Computed values

Fe2La2NP2 (C2/m, No. 12) was studied in PET-OMat-S (machine-learned potential) (remark: without LO-TO splitting), where its highest zone-center phonon equals 690 cm-1.